First-principles data

Calculations on the Hf-O cleavage reaction in the wet etch of Hf silicate by aqueous OH⁻ (model cluster HfF3-OSi(OH)3) (3 additional explicit water molecules, 1 M etchant, hydrolysis) with ωB97M-V/SMD//B3LYP-D4 (remark: this method missed its lab check; rough, as its top isn't a saddle; the metal has fewer neighbors than in many solids, so may react far more easily than its film; the metal may hold too few waters; ωB97M-V's barriers on metals are below measured ones; forms with a further bridge, which can be much lower, were left out) yield a Gibbs energy barrier at 25 °C (largest rise from the reactants or any minimum reached first) of 56.6 kJ/mol and a log10 of the Eyring rate per bond in s⁻¹ (25 °C, 1 mol/L of etchant) of 2.9.

With ωB97M-V/C-PCM//B3LYP-D4, we obtain for the aqueous cleavage of the Si-O bond of Si(CH3)3-OSiH3 (a cluster model of a low-k organosilicate) by acetic acid (3 further explicit waters, etchant at 1 mol/L, associative path) (remark: this method missed its lab check) a Gibbs energy barrier at 25 °C (largest rise from the reactants or any minimum reached first) of 133.8 kJ/mol and a log10 of the Eyring rate per bond in s⁻¹ (25 °C, 1 mol/L of etchant) of -10.6.

With ωB97M-V/SMD//B3LYP-D4, we obtain for nucleophilic cleavage of the Si–Cl bond in Si(SiH3)3–Cl (a cluster model for Si following a halogen etch) by the F⁻ anion in aqueous media (1 further explicit water, etchant at 1 mol/L, associative path) (remark: this method missed its lab check; rough, as its top isn't a saddle; with so few waters the separated reactants lie too high, so the etchant seems too reactive) a Gibbs energy barrier at 25 °C (largest rise from the reactants or any minimum reached first) of 41.4 kJ/mol and a log10 of the Eyring rate per bond in s⁻¹ (25 °C, 1 mol/L of etchant) of 5.5.

Calculations on the aqueous cleavage of the Si-Si bond of Si(OH)3-SiH3 (a cluster model of silicon) by HF with HCl (3 further explicit waters, etchant at 1 mol/L, its parts already together, associative path) with DLPNO-CCSD(T)/CBS//B3LYP-D4 plus ωB97M-V/SMD solvation (remark: this method missed its lab check) yield a Gibbs energy barrier at 25 °C (largest rise from the reactants or any minimum reached first) of 93.9 kJ/mol and a log10 of the Eyring rate per bond in s⁻¹ (25 °C, 1 mol/L of preassociated etchant) of -3.7.

With ωB97M-V/C-PCM//B3LYP-D4, we obtain for Si–N bond cleavage in Si(NH2)3-N(CH3)2 (a cluster model of SiCN) by F⁻ in aqueous solution (3 additional explicit water molecules, 1 M etchant, associative mechanism) (remark: this method missed its lab check; ωB97M-V's Si-N barriers are far below those from measured etch rates) a Gibbs energy barrier at 25 °C (largest rise from the reactants or any minimum reached first) of 76.8 kJ/mol and a log10 of the Eyring rate per bond in s⁻¹ (25 °C, 1 mol/L of etchant) of -0.7.

With r²SCAN-D4/SMD//B3LYP-D4, we obtain for aqueous-phase rupture of the Si–O linkage by H2O, facilitated by H3PO4, in titanium silicate modeled as the cluster Si(OH)3-OTi(OH)3 (3 added explicit waters, c(etchant) = 1 mol/L, associative path instead of the lowest path located) (remark: this method missed its lab check; the metal has fewer neighbors than in many solids, so may react far more easily than its film; the metal may hold too few waters; forms with a further bridge, which can be much lower, were left out) a Gibbs energy barrier at 25 °C (largest rise from the reactants or any minimum reached first) of 77.7 kJ/mol.

With ωB97M-V/C-PCM//B3LYP-D4, we obtain for the aqueous cleavage of the Al-O bond of Al(OH)2(H2O)-OSi(OH)3 (a cluster model of a silicate of Al) by two HF (with 3 extra waters treated explicitly, 1 mol L⁻¹ preassembled etchant, metal first coordinates the incoming group) (remark: this method missed its lab check; the metal has fewer neighbors than in many solids, so may react far more easily than its film; the metal may hold too few waters; ωB97M-V's barriers on metals are below measured ones; forms with a further bridge, which can be much lower, were left out) a Gibbs energy barrier at 25 °C (largest rise from the reactants or any minimum reached first) of 45.7 kJ/mol and a log10 of the Eyring rate per bond in s⁻¹ (25 °C, 1 mol/L of preassociated etchant) of 4.8.

Calculations on HF2⁻-mediated Si–O bond scission in the SiO2 model cluster Si(OSiH3)2(OH)-OSiH3 in water (3 additional explicit water molecules, 1 M etchant, associative mechanism) with LC-ωPBE-D3(BJ)/SMD//B3LYP-D4 (remark: this method missed its lab check) yield a Gibbs energy barrier at 25 °C (largest rise from the reactants or any minimum reached first) of 55.1 kJ/mol and a log10 of the Eyring rate per bond in s⁻¹ (25 °C, 1 mol/L of etchant) of 3.1.

Calculations on the aqueous oxidation of the Si-H bond of Si(OSiH3)3-H (a cluster model of silicon's native oxide) by H2O2 with HCl (3 extra waters included explicitly, relative to the preassociated etchant at 1 M, multistep oxidation path) with ωB97M-V/SMD//B3LYP-D4 (remark: this method missed its lab check) yield a Gibbs energy barrier at 25 °C (largest rise from the reactants or any minimum reached first) of 126.8 kJ/mol and a log10 of the Eyring rate per bond in s⁻¹ (25 °C, 1 mol/L of preassociated etchant) of -9.4.

With DLPNO-CCSD(T)/CBS//B3LYP-D4 plus ωB97M-V/SMD solvation, we obtain for hydrolytic Si–O scission by H3O⁺(aq) in Si(OH)3-OPO(OH)2 (PSG cluster model) (3 additional explicit water molecules, 1 M etchant, associative mechanism) (remark: this method missed its lab check; probably too high, as the hydronium must stay beside the bond) a Gibbs energy barrier at 25 °C (largest rise from the reactants or any minimum reached first) of 65.2 kJ/mol and a log10 of the Eyring rate per bond in s⁻¹ (25 °C, 1 mol/L of etchant) of 1.4.

With r²SCAN-D4/SMD//B3LYP-D4, we obtain for OH⁻-mediated In–N bond scission in the InN model cluster InCl2(H2O)-NH2 in water (3 additional explicit water molecules, 1 M etchant, hydrolysis) (remark: this method missed its lab check; the metal has fewer neighbors than in many solids, so may react far more easily than its film; the metal may hold too few waters; ωB97M-V's barriers on metals are below measured ones) a Gibbs energy barrier at 25 °C (largest rise from the reactants or any minimum reached first) of 42.3 kJ/mol and a log10 of the Eyring rate per bond in s⁻¹ (25 °C, 1 mol/L of etchant) of 5.4.

With ωB97M-V/C-PCM//B3LYP-D4, we obtain for the aqueous-phase reaction of H2O with Si(SiH3)2(OH)-SiH3 (Si cluster model) that breaks the Si-Si bond (1 further explicit water, in pure water, direct path with no adduct) (remark: this method missed its lab check) a Gibbs energy barrier at 25 °C (largest rise from the reactants or any minimum reached first) of 133.8 kJ/mol and a log10 of the Eyring rate per bond in s⁻¹ (25 °C, in pure water) of -10.6.

With LC-ωPBE-D3(BJ)/SMD//B3LYP-D4, we obtain for the attack of HCl(aq) that breaks the Si–N bond of Si(NH2)3-NHSiH3 (a cluster representing silicon nitride) (with 3 additional explicit waters, etchant as a preformed complex at 1 M, direct adduct-free alternative to the lowest pathway located) (remark: this method missed its lab check; ωB97M-V's Si-N barriers are far below those from measured etch rates) a Gibbs energy barrier at 25 °C (largest rise from the reactants or any minimum reached first) of 142.8 kJ/mol.

Calculations on Si-N cleavage in SiH2(NH2)-NHSiH3 (cluster model of H-rich nitride or polysilazane, water as reactant and solvent, assisted by H3PO4) (3 added explicit waters, c(etchant) = 1 mol/L, associative path instead of the lowest path located) with PBE0-D3(BJ)/SMD//B3LYP-D4 (remark: this method missed its lab check; rough, as a constrained structure stands in for a saddle; ωB97M-V's Si-N barriers are far below those from measured etch rates) yield a Gibbs energy barrier at 25 °C (largest rise from the reactants or any minimum reached first) of 27.7 kJ/mol.

With ωB97M-V/C-PCM//B3LYP-D4, we obtain for the aqueous cleavage of the Si-O bond of Si(OSiH3)2(SiH3)-OSiH3 (a cluster model of silicon's native oxide) by HF2⁻ (3 further explicit waters, etchant at 1 mol/L, associative path) (remark: this method missed its lab check) a Gibbs energy barrier at 25 °C (largest rise from the reactants or any minimum reached first) of 57.3 kJ/mol and a log10 of the Eyring rate per bond in s⁻¹ (25 °C, 1 mol/L of etchant) of 2.8.

With ωB97M-V/SMD//B3LYP-D4, we obtain for the aqueous cleavage of the Si-N bond of SiH-NH at a corner of the cage Si4(NH)6, whose other corners bear H (a cluster model of silicon nitride) by water (3 further explicit waters, in pure water, associative path) (remark: this method missed its lab check; ωB97M-V's Si-N barriers are far below those from measured etch rates) a Gibbs energy barrier at 25 °C (largest rise from the reactants or any minimum reached first) of 79.4 kJ/mol and a log10 of the Eyring rate per bond in s⁻¹ (25 °C, in pure water) of -1.1.

With DLPNO-CCSD(T)/CBS//B3LYP-D4 plus ωB97M-V/SMD solvation, we obtain for aqueous-phase Si–O bond scission by HF + H3O⁺ in the SiO2 model cluster Si(OSiH3)(OH)2-OSiH3 (reactants plus 3 explicit H2O, preformed etchant complex conc. 1 M, associative mechanism, alt. to lowest path found) (remark: this method missed its lab check) a Gibbs energy barrier at 25 °C (largest rise from the reactants or any minimum reached first) of 76.3 kJ/mol.

With LC-ωPBE-D3(BJ)/SMD//B3LYP-D4, we obtain for HF2⁻-mediated Si–N bond breaking in the SiF3-NH2 cluster model of silicon nitride in water (3 additional explicit water molecules, 1 M etchant, associative mechanism) (remark: this method missed its lab check; another path, with a much lower barrier, may be taken instead; ωB97M-V's Si-N barriers are far below those from measured etch rates) a Gibbs energy barrier at 25 °C (largest rise from the reactants or any minimum reached first) of 54.0 kJ/mol and a log10 of the Eyring rate per bond in s⁻¹ (25 °C, 1 mol/L of etchant) of 3.3.

Calculations on the cleavage of the Sn-O bond in Sn(OH)3-OSi(OH)3 (a model cluster for Sn silicate) by aqueous H3PO4 (3 additional explicit water molecules, 1 M etchant, pathway in which the metal first binds the incoming group) with r²SCAN-D4/SMD//B3LYP-D4 (remark: this method missed its lab check; the vibrations don't confirm a saddle; the metal has fewer neighbors than in many solids, so may react far more easily than its film; the metal may hold too few waters; ωB97M-V's barriers on metals are below measured ones; forms with a further bridge, which can be much lower, were left out) yield a Gibbs energy barrier at 25 °C (largest rise from the reactants or any minimum reached first) of 53.9 kJ/mol and a log10 of the Eyring rate per bond in s⁻¹ (25 °C, 1 mol/L of etchant) of 3.3.

With ωB97M-V/C-PCM//B3LYP-D4, we obtain for the Si–Cl bond-breaking reaction of SiCl(OH)2-Cl with HF in water (3 additional explicit water molecules, 1 M etchant, associative mechanism) (remark: this method missed its lab check) a Gibbs energy barrier at 25 °C (largest rise from the reactants or any minimum reached first) of 48.9 kJ/mol and a log10 of the Eyring rate per bond in s⁻¹ (25 °C, 1 mol/L of etchant) of 4.2.

With ωB97M-V/SMD//B3LYP-D4, we obtain for the aqueous cleavage of the Si-O bond of Si(OSiH3)2(CH3)-OSiH3 (a cluster model of a low-k organosilicate) by water (helped by F⁻) (3 added explicit waters, c(etchant) = 1 mol/L, direct no-adduct path instead of the lowest path located) (remark: this method missed its lab check) a Gibbs energy barrier at 25 °C (largest rise from the reactants or any minimum reached first) of 109.9 kJ/mol.

Calculations on the aqueous oxidation of the Ge-Si bond of GeHF2-SiH3 (a cluster model of SiGe) by peracetic acid (3 further explicit waters, etchant at 1 mol/L, multistep oxidation) with ωB97M-V/SMD//B3LYP-D4 (remark: this method missed its lab check; ωB97M-V's barriers for Ge and SiGe are far above those from measured etch rates) yield a Gibbs energy barrier at 25 °C (largest rise from the reactants or any minimum reached first) of 78.9 kJ/mol, a log10 of the Eyring rate per bond in s⁻¹ (25 °C, 1 mol/L of etchant) of -1.0 and a log10 of the second-order Eyring rate constant per bond in L mol⁻¹ s⁻¹ (25 °C, dilute limit) of -1.0.

With PBE0-D3(BJ)/SMD//B3LYP-D4, we obtain for the aqueous cleavage of the Si-C bond of SiF3-CH3 (a cluster model of a low-k organosilicate) by OH⁻ (1 further explicit water, etchant at 1 mol/L, associative path) (remark: this method missed its lab check; with so few waters the separated reactants lie too high, so the etchant seems too reactive) a Gibbs energy barrier at 25 °C (largest rise from the reactants or any minimum reached first) of 140.7 kJ/mol and a log10 of the Eyring rate per bond in s⁻¹ (25 °C, 1 mol/L of etchant) of -11.9.

Calculations on the aqueous oxidation of the Si-H bond of Si(SiH3)(NH2)(OH)-H (a cluster model of silicon with nitrogen) by HO2⁻ (3 further explicit waters, etchant at 1 mol/L, multistep oxidation) with PBE0-D3(BJ)/SMD//B3LYP-D4 (remark: this method missed its lab check; probably overstates the barrier, as another protonated group would leave first) yield a Gibbs energy barrier at 25 °C (largest rise from the reactants or any minimum reached first, even off the path) of 42.4 kJ/mol and a log10 of the Eyring rate per bond in s⁻¹ (25 °C, 1 mol/L of etchant) of 5.4.

Calculations on HF2⁻-mediated Si–N bond breaking in the Si(NHSiH3)2(NH2)-NH2 cluster model of silicon nitride in water (3 additional explicit water molecules, 1 M etchant, associative mechanism) with LC-ωPBE-D3(BJ)/SMD//B3LYP-D4 (remark: this method missed its lab check; ωB97M-V's Si-N barriers are far below those from measured etch rates) yield a Gibbs energy barrier at 25 °C (largest rise from the reactants or any minimum reached first) of 35.6 kJ/mol and a log10 of the Eyring rate per bond in s⁻¹ (25 °C, 1 mol/L of etchant) of 6.6.

With r²SCAN-D4/SMD//B3LYP-D4, we obtain for HF2⁻-mediated Ge–O bond scission in the GeO2 model cluster Ge(OH)2F-OGe(OH)3 in water (3 added explicit waters, c(etchant) = 1 mol/L, associative path instead of the lowest path located) (remark: this method missed its lab check) a Gibbs energy barrier at 25 °C (largest rise from the reactants or any minimum reached first) of 39.2 kJ/mol.

With ωB97M-V/C-PCM//B3LYP-D4, we obtain for Si–O bond cleavage by aqueous HF2⁻ at SiF2-O in the SiF2O(SiH2O) ring (a cluster model of strained SiO2) (3 additional explicit water molecules, 1 M etchant, associative mechanism) (remark: this method missed its lab check) a Gibbs energy barrier at 25 °C (largest rise from the reactants or any minimum reached first) of 42.1 kJ/mol and a log10 of the Eyring rate per bond in s⁻¹ (25 °C, 1 mol/L of etchant) of 5.4.

Calculations on the oxidative attack of aqueous HO2⁻ on the Ge–Sn bond of the GeH2(OH)–SnH3 cluster model of GeSn (with 3 more explicit water molecules and 1 mol dm⁻³ etchant, oxidation in more than one step, not the most favourable route found) with ωB97M-V/SMD//B3LYP-D4 (remark: this method missed its lab check; rough, as a constrained structure stands in for a saddle) yield a Gibbs energy barrier at 25 °C (largest rise from the reactants or any minimum reached first) of 76.3 kJ/mol.

With r²SCAN-D4/SMD//B3LYP-D4, we obtain for the reaction of OH⁻ with GeH(GeH3)2-H (a germanium cluster model) in water that breaks the Ge–H bond (3 additional explicit water molecules, 1 M etchant, direct pathway without adduct formation) (remark: this method missed its lab check; rough, as its top isn't a saddle; ωB97M-V's barriers for Ge and SiGe are far above those from measured etch rates) a Gibbs energy barrier at 25 °C (largest rise from the reactants or any minimum reached first) of 124.5 kJ/mol and a log10 of the Eyring rate per bond in s⁻¹ (25 °C, 1 mol/L of etchant) of -9.0.

Calculations on germanium-silicon bond oxidation by an aqueous etchant of H2O2 plus HCl in the Ge(SiH3)(OH)2-SiH3 cluster used to model SiGe (3 extra waters included explicitly, relative to the preassociated etchant at 1 M, multistep oxidation path) with LC-ωPBE-D3(BJ)/SMD//B3LYP-D4 (remark: this method missed its lab check; ωB97M-V's barriers for Ge and SiGe are far above those from measured etch rates) yield a Gibbs energy barrier at 25 °C (largest rise from the reactants or any minimum reached first) of 112.6 kJ/mol and a log10 of the Eyring rate per bond in s⁻¹ (25 °C, 1 mol/L of preassociated etchant) of -6.9.

Calculations on the aqueous cleavage of the Si-H bond of Si(SiH3)3-H (a cluster model of silicon) by water (helped by F⁻) (3 added explicit waters, c(etchant) = 1 mol/L, associative path instead of the lowest path located) with PBE0-D3(BJ)/SMD//B3LYP-D4 (remark: this method missed its lab check) yield a Gibbs energy barrier at 25 °C (largest rise from the reactants or any minimum reached first) of 148.0 kJ/mol.

With ωB97M-V/SMD//B3LYP-D4, we obtain for the aqueous oxidation of the Ge-H bond of Ge(GeH3)3-H (a cluster model of germanium) by peracetic acid (3 further explicit waters, etchant at 1 mol/L, one-step oxidation) (remark: this method missed its lab check; B3LYP-D4 and ωB97M-V disagree, so the saddle may be misplaced; probably too high, as this functional overestimates saddles with a long O-O bond; ωB97M-V's barriers for Ge and SiGe are far above those from measured etch rates) a Gibbs energy barrier at 25 °C (largest rise from the reactants or any minimum reached first) of 117.7 kJ/mol, a log10 of the Eyring rate per bond in s⁻¹ (25 °C, 1 mol/L of etchant) of -7.8 and a log10 of the second-order Eyring rate constant per bond in L mol⁻¹ s⁻¹ (25 °C, dilute limit) of -7.8.